Calculated properties

Within r2SCAN with HSE06 band edges, sulfur substituting for phosphorus (S$_{P}$) in SnAu$_3$P$_7$ in P2$_1$/m (site 4f at 0.28 0.09 0.2, in the growth that favours it most) is found to have a formation energy (charge +1, Fermi level at VBM) of 1.16 eV, a formation energy (charge 0, Fermi level at VBM) of 1.62 eV and a formation energy (charge -1, Fermi level at VBM) of 2.47 eV.
Cr on As's site in orpiment (As2S3) in P21/c (site 4e at 0.38 0.18 0.01, in the growth that favours it most) was studied in r2SCAN+rVV10 with HSE06 band edges, where its formation energy (charge +3, Fermi level at VBM) equals 2.24 eV, its formation energy (charge +2, Fermi level at VBM) equals 1.75 eV, its formation energy (charge +1, Fermi level at VBM) equals 1.31 eV, its formation energy (charge 0, Fermi level at VBM) equals 1.72 eV, its formation energy (charge -1, Fermi level at VBM) equals 3.69 eV and its formation energy (charge -2, Fermi level at VBM) equals 6.42 eV.